First-principles data

r2SCAN predicts that BaCuF<sub>6</sub> (space group R-3m) (remark: has imaginary modes; without LO-TO splitting) has a highest-frequency Γ mode without LO–TO splitting of 601 1/cm.